Calculated properties

alpha-Ga2O3 (R-3c), substitutional zinc on the gallium site (Zn_Ga), charge +1, 2 unpaired electrons; hybrid DFT (HSE06); Zn-O bond length (2 nearest O atoms): 1.96 angstrom; radial force constant k_r between Zn and each of its 2 nearest O neighbours: 5.8 eV/Å²; distance between Zn and its 3rd closest O neighbor: 1.96 angstrom; Zn–O bond-stretching force constant k (3rd closest O atom): 7.3 eV/Å²; 4th shortest Zn–O interatomic distance: 2.06 angstrom; Zn–O stretching force constant for the 4th nearest O atom: 2.9 eV/Å²